Simulation summary

a-InGaZnO4 cooled at a rate of 3 × 10¹² K/s, O atom (of a hydroxyl; neighbours Ga at 1.84 Å (which has 4 O), Ga at 1.99 Å (3 O); H at 1.017 Å; 1.02 Å from the defect) at interstitial H (charge -1; as a hydroxyl; nearest metals Ga at 2.4 Å, Ga at 2.4 Å, Zn at 2.5 Å, In at 3.1 Å and In at 3.2 Å) by r2SCAN ΔSCF (remark: a learned potential made the glass; metals trap two of the electrons, and in HSE06 such forms are almost never as stable as charge +1; includes a lasting rearrangement of the glass; without the cell's charged background, about 0.2 eV higher per unit of positive charge) → O 1s chemical shift in binding energy, referenced to the average of all O sites in the defect-free film 0.96 eV